DFT results

According to r²SCAN on r²SCAN+rVV10 geometries, a Cl atom (bonded to 3 Pt of the surface; one of 2 alike) of the adsorbed product of the step TiCl3* → TiCl2* + Cl* (earlier: TiCl4 dissociates at its bond to Cl) on bare (111)-oriented platinum surface (0.94 nm⁻² coverage) (remark: the program warned about the relaxation's electronic state; the product may have lower forms) has a Q_Bader of Cl (ground state) of -0.30 e, a Bader charge of Cl with the core hole (hole charge included) of 0.04 e and a gain in QTAIM electron population of the adsorbate due to the core hole (exaggerates the charge transfer) of 0.70.
At the r²SCAN on r²SCAN+rVV10 geometries level, a Cl atom (bonded to Mo, and to 2 Cu of the surface) of intact adsorbed MoO2Cl2 on bare (100)-oriented copper surface (0.99 nm⁻² coverage) (remark: at best metastable, as a reacted form is lower) shows a Q_Bader of Cl (ground state) of -0.58 e, a Bader charge of Cl with the core hole (hole charge included) of -0.04 e and a gain in QTAIM electron population of the adsorbate due to the core hole (exaggerates the charge transfer) of 0.61.